DFT results

We ran PBE0-D3(BJ)//ωB97X-D3(BJ) on the gas-phase dissociative ionization e⁻ + PhNMe2 → C7H8N⁺ (SMILES C[N]c1ccccc1) + CH3 + 2 e⁻ (parent molecule: N,N-dimethylaniline) and found that its thermochemical onset at 0 K is 10.56 eV.

We ran LAK ΔSCF on r2SCAN geometries on an O atom (neighbours Ga at 1.89 Å (which has 4 O), Zn at 1.98 Å (4 O), In at 2.03 Å (4 O)) in amorphous mixed oxide of indium, gallium and zinc in the atomic proportions 1:1:2 (non-defective cell, melt-quench realization 4) (remark: not checked against measurements; a learned potential made the glass) and found that its O 1s BE shift vs. mean O BE of the defect-free film is 0.27 eV.

We ran r2SCAN+rVV10 on yttrium-doped Hf0.5Zr0.5O2 in the polar Pca2_1 phase, Y on 6.25% of cation sites with compensating V_O on 1.56% of O sites ((001) film, +2% biaxial strain, Hf15Zr15Y2O63 SQS cell, homogeneous polarization switching via Pbcm with O crossing the cation planes) (remark: this method missed its lab check; real films switch at far lower fields) and found that its forward intrinsic coercive field (maximum-slope estimate from the switching path) is 16.5 MV/cm and its intrinsic coercive field from the maximum slope of the switching path, backward is 15.6 MV/cm.

We ran r2SCAN+rVV10 on wurtzite-structure GaN containing 4.17 at.% lithium and 8.33 at.% hafnium relative to total cations (fully relaxed Ga42Hf4Li2N48 supercell, one special quasi-random structure) and found that its ECN(N) is 4.0 and its average bond length of N is 1.958 angstrom.

When monoclinic HfO2 (P21/c) with uncompensated O vacancies on 3.12% of O sites (constrained to polar-phase (001) (ε_biaxial = 0%), own most stable orientation, Hf32O62 per cell) is calculated with PBEsol (remark: not checked against measurements), the energy relative to the polar o-phase (Pca2_1) film is -45.7 meV per formula unit.

When the band of the symmetric N-H stretch of NH2 bonded to Si (one mode per cell) at the reacting site after the step N-H* + SiMe3(NMe2) → N-SiMe3* + HNMe2 on Si(100)-(2×1), with one NH2 and one H on each dimer, and every NH2 on the same side of the row (1.2 nm² cell) is calculated with r2SCAN+rVV10 (remark: the product may have lower forms), the band position (harmonic approximation) is 3462 cm⁻¹, the band position with Morse anharmonic correction is 3303 cm⁻¹ and the harmonic freq. (deuterated, H → D) is 2503 cm⁻¹.

When (cyclopentadienyl)tris(dimethylamido)hafnium adsorbed on a full inhibitor layer of trimethoxy(phenyl)silane (bound by SiPh(OMe)3 + H* → SiC8H11O2* + CH4O; 2.1 per nm²) on a-SiO2 with a surface OH coverage of 4.1 per nm² (1.45 nm² supercell) is calculated with transition-state theory on optB88-vdW//r2SCAN+rVV10 (remark: not checked against measurements; one patch of a glass that a learned potential made; the slab has a lower form; with estimated vibrations), the Arrhenius desorption activation energy of the intact molecule at 250 °C is 0.89 eV, the log10 of the molecular desorption rate constant in s⁻¹ at 150 °C is 8.4, the log10 of the molecular desorption rate constant in s⁻¹ at 250 °C is 10.5 and the log10 of the molecular desorption rate constant in s⁻¹ at 350 °C is 11.9.

When the reaction Sr* + 2 F* + 2 H(Me2amd)(g) → Sr vacancy + Sr(Me2amd)2(g) + 2 HF(g) (Me2amd = N,N'-dimethylacetamidinate) at a top Sr atom (originally bonded to 7 F) on SrF2 (111) surface (1.29 nm² surface cell) is calculated with RPBE//r2SCAN+rVV10 (remark: r2SCAN+rVV10 missed its lab check on which materials etch), the overall reaction energy per removed atom is 6.15 eV.

We ran DD-RSH-CAM on C at the N position (C_N) in ordered Sc0.125Al0.875N (space group Cm) (at the 4b lattice site of an ordered alloy, surrounded by 3 aluminum and 1 scandium atoms averaging 1.91 Å from the site) (remark: this method missed its lab check on levels) and found that its E_ZPL (hole capture, initial charge -1) is 3.02 eV, its dFC (hole capture, initial charge state -1) is 0.80 eV, its average phonon energy ⟨ħω⟩ for hole trapping at a defect of charge -1 is 71 meV, its lower-bound Huang-Rhys factor for capture of a hole by the defect with charge -1 is 11.3, its classical hole capture barrier from the configuration coordinate diagram (initial charge -1) is 1.53 eV and its free-to-bound emission peak (radiative hole capture, initial q = -1) is 2.21 eV.

We ran rev-vdW-DF2 on the elementary step Si3H8* → SiH3SiH2* + SiH3* over (Ni,Si)-terminated NiSi(010) indexed with b < a < c (remark: not checked against measurements; an adsorbate has partly split; a pose with a barely broken bond is lower) and found that its energy of reaction with all species adsorbed separately is -0.66 eV.

We ran r2SCAN-D4//ωB97X-D3(BJ) on the gas-phase dissociative electron attachment e⁻ + Ga(acac) → Ga⁻ + acac (acac: acetylacetonato) (remark: not checked against measurements; an atom's spin-orbit lowering may be too small) and found that its thermochemical onset at 0 K is 3.90 eV.

We ran HSE06 on tetragonal (P42/nmc) Hf0.5Zr0.5O2 with La on 12.5% of the cation sites and compensating vacancies on 3.12% of the O sites (stress-free, one quasi-random Hf14Zr14La4O62 cell) (remark: not checked against measurements; the tetragonal cell is distorted, and is tetragonal only on average) and found that its tr(ε∞)/3 is 4.50.

When the reaction Si-N + CH3OH → Si-OCH3 + H-N of one molecule with one Si-N bond in hydrogenated amorphous silicon carbonitride (SiCN:H) with 39% H (modelled as Si36N22C28H54) (at one 1.79 Å bond picked for a low product, with the attacked Si bonded to 4 N, and the leaving N to 3 Si at angles of 112° and 127° to the bond, before the molecule comes) is calculated with r2SCAN+rVV10 (remark: the glass is a bond-switching model), the attacked-Si Bader charge is 3.08 e and the QTAIM charge of the leaving N atom is -2.32 e.

When interstitial C at the asymmetric 33.6° grain boundary (-2 -13 5)/(-3 -3 2) (Σ33) in bcc Mo (site ranked 2 of 76 from the most stable by a learned potential, 0.72 solute atoms per nm²) is calculated with PBEsol (remark: not checked against measurements), the E_seg relative to the most stable site in bulk Mo (negative if bound) is -2.10 eV.

We ran harmonic transition-state theory on r2SCAN+rVV10//rev-vdW-DF2 on the reaction CCHCHCCHC* → CCHCHC* + CHC* on Si-terminated C49-TiSi2(021) (axes a < c < b) (remark: the same calculation in rev-vdW-DF2 missed its lab check on barriers) and found that its log10 of the forward rate constant in s⁻¹ at 200 °C is -1.5, its log10 of the forward rate constant in s⁻¹ at 300 °C is 1.0, its log10 of the forward rate constant in s⁻¹ at 400 °C is 2.7 and its log10(k_rev/s⁻¹) at 300 °C, per site at unit coverages is 3.5.

When the gas-phase reaction Te(NiPr2)2 → Te(NiPr2) + NiPr2 is calculated with PBE0-D3(BJ), the r(Te-N), leaving ligand, reactant geometry is 1.999 angstrom, the total Wiberg-Mayer bond order to the leaving ligand is 0.88, the reciprocal of the compliance constant of the bond that breaks is 257 N/m, the Bader charge of the leaving ligand in the reactant is -0.47 e and the De to unrelaxed fragments is 185 kJ/mol.

We ran B2GP-PLYP-D3(BJ)//ωB97X-D3(BJ) on e + TaF4(NCO) → F + TaF3(NCO)+ + 2e (dissociative ionization, gas phase) (remark: not checked against measurements) and found that its thermochemical onset at 0 K is 13.07 eV.

We ran HSE06 on r2SCAN geometries on a Zn atom (bonded to 4 O; 2.59 Å from the defect) at interstitial H (charge +1; as a hydroxyl; nearest metals In at 2.6 Å, Zn at 2.6 Å, Ga at 2.7 Å, In at 2.8 Å and Zn at 2.8 Å) in amorphous InGaZnO4 of low density (5.24 g/cm³) (remark: such values missed their lab check; a learned potential made the glass) and found that its ⁶⁷Zn C_Q is 29.0 MHz.

When SiH3CH3* → SiH2CH3* + H* on W(110) is calculated with harmonic transition-state theory on r2SCAN+rVV10//rev-vdW-DF2 (remark: the same calculation in rev-vdW-DF2 missed its lab check on barriers; it probably has a faster way to split), the log10 of the forward rate constant in s⁻¹ at 200 °C is 12.8, the log10 of the forward rate constant in s⁻¹ at 300 °C is 12.8, the log10 of the forward rate constant in s⁻¹ at 400 °C is 12.8, the log10(k_rev/s⁻¹) at 300 °C, per site at unit coverages is 9.3 and the log₁₀ of the surface reaction probability per collision from the gas phase at 300 °C is 0.0.

We ran r2SCAN+rVV10 on Ag single atom on pristine 1H-phase MoSe2 monolayer, free-standing (at its adsorption site) and found that its Bader charge on the Ag atom is 0.19 e, its local magnetic moment on the Ag atom from Hirshfeld partitioning is 0.44 μB, its net magnetic moment (spin) is 1 μB and its minimum Ag–Se distance is 2.82 angstrom.

When Gd-doped wurtzite AlN with Gd on 33.3% of cation sites ((0001) film with εxx = εyy = -2% in the film plane, one Al32Gd16N48 SQS supercell, all dipoles reversed together via the layered hexagonal structure) is calculated with r2SCAN, the ½ΔP on switching, c-axis component is 118.6 μC/cm2.

We ran transition-state theory on optB88-vdW//r2SCAN+rVV10 on the reaction [C6H4N3]* + MoO2Cl2 → Cl* + [C6H4N3]MoO2Cl at a full inhibitor layer of benzotriazole (bound by benzotriazole + NH2* → C6H4N3* + NH3; 3.4 per nm²), less one molecule per cell, on amorphous Si3N4 surface with 4.3 NH2 nm⁻² and 4.3 NH nm⁻² (1.16 nm² supercell, gas pressure 10 Pa) (remark: not checked against measurements; from a constrained structure, not a true saddle; its edge-sharing tetrahedra may be unusually reactive; one patch of a glass that a learned potential made; the slab has a lower form; with estimated vibrations) and found that its log10 of the site-normalised net rate (s⁻¹) at 250 °C, parallel reactions not considered is -0.9, its log10 of the site-normalised net rate (s⁻¹) at 400 °C, parallel reactions not considered is -0.4 and its log10 of the site-normalised net rate (s⁻¹) at 550 °C, parallel reactions not considered is -0.3.

When the transition state of the gas-phase reaction Mo(cyclo[CH2CHCHCHCHCHCH])(CO)2 + cyclo[NHSiH2NHSiH2] → MoH(cyclo[CH2CHCHCHCHCHCH])(cyclo[NSiH2NHSiH2])(CO)2 (singlet path; second reactant: a molecular model of a silazane ring of two Si; surface modeled: silicon nitride) is calculated with ωB97X-D3(BJ), the breaking hydrogen–nitrogen bond distance is 1.61 angstrom, the Mayer bond order (MBO) of the H–N bond being broken is 0.12, the length of the forming Mo–H bond is 1.67 angstrom, the MBO(Mo···H) for the bond being formed is 0.64, the length of the forming Mo–N bond is 2.17 angstrom and the MBO(Mo···N) for the bond being formed is 0.48.

We ran r2SCAN on PBEsol geometries on randomly placed interstitial O atoms in PtSi (space group Pnma) (6.0 per 100 lattice sites) (remark: the perfect host distorts too; many defects may have changed form on relaxing) and found that its approximate percentage of the projected density of states at EF on Si atoms is 21 %, its approximate percentage of the projected density of states at EF on Pt atoms is 77 % and its approximate percentage of the projected density of states at EF on O atoms is 3 %.

When the reaction SiH3(nBu) → C4H11Si* + H* (by C-H scission; SiH3(nBu) = butylsilane) on bare Ru(0001) surface (1.01 nm² supercell) is calculated with rev-vdW-DF2//r2SCAN+rVV10 (remark: r2SCAN+rVV10 missed its lab check on barriers; other bonds change too), the ETS relative to the separated reactants is -2.20 eV and the max ΔE‡ from a minimum on the path is 0.40 eV.

We ran r2SCAN on the impurity-diffusion jump of one titanium atom into a neighboring aluminum vacancy in Al (space group Fm-3m) (jump vector (0, 0.5, 0.5) in fractional coordinates, jump length 2.83 Å) (remark: not checked against measurements) and found that its energy barrier Eb is 1.33 eV.

When the splitting of an adsorbed H2 molecule into 2 H adatoms on I-precovered Ir(111), I coverage 6.8 nm⁻² (surface cell area 1.03 nm²) is calculated with optB88-vdW//rev-vdW-DF2 (remark: the same calculation in rev-vdW-DF2 missed its lab check on clean surfaces' barriers; getting through the layer probably has a higher barrier; no saddle was found on the path), the proposed-path E_max relative to infinitely separated product adsorbates is 0.16 eV and the peak energy of the proposed reaction pathway with respect to the gaseous reactant is 0.24 eV.

We ran ωB97X-D3(BJ) on the reactant complex (RC) for the ligand-exchange reaction HfF4 + Zn(C2H5)2 → Hf(C2H5)F3 + Zn(C2H5)F in the gas phase (singlet state) and found that its Zn–F distance (bond formed in the reaction) is 2.59 angstrom and its Mayer bond order of the new Zn–F bond made by the reaction is 0.07.

When the removal of one surface atom as AlCl3(g) on HCl/a-Al2O3 (coverage 2.7 nm⁻², clean starting surface) (1.11 nm² surface cell) is calculated with r2SCAN+rVV10 (remark: not checked against measurements; a rebuilt layer, which a real surface needn't reach; an upper bound; one patch of a glass that a learned potential made), the lowest removal energy found among the sites, with any ligands supplied by the surface is 7.29 eV.

When an anatase TiO2 supercell of 16 formula units with 1 Y and 1 Ta substituting for Ti (energetically preferred among sampled configurations, mechanically free, P1 structure) is calculated with r2SCAN+rVV10 (remark: not checked against measurements), the average Ti bond length is 1.946 angstrom, the effective co-ordination number of titanium is 5.8, the average Y bond length is 2.163 angstrom, the effective co-ordination number of yttrium is 5.8, the average Ta bond length is 1.975 angstrom and the effective co-ordination number of tantalum is 5.9.

When missing O atom near the interface of amorphous HfO2 with amorphous InGa3Zn2O8 (z = 4.1 Å into a-InGa3Zn2O8 (z = 0 at interface 1), bonding neighbors: 1 Ga, 2 In) is calculated with HISS (remark: one site in one model; a metastable level in HSE06; the glass itself may hold the carrier; the same calculation in HSE06 missed its lab check), the ε(+1/0) − E_VBM, a-InGa3Zn2O8 is 3.41 eV.

We ran rev-vdW-DF2 on an adlayer of chd on Rh(111) (1.57 nm² cell, chd: 1,3-cyclohexadiene) (remark: not checked against measurements; a forced packing, past saturation) and found that its E_ads per adsorbate at 3.2 nm⁻² (average, negative = bound) is -1.62 eV.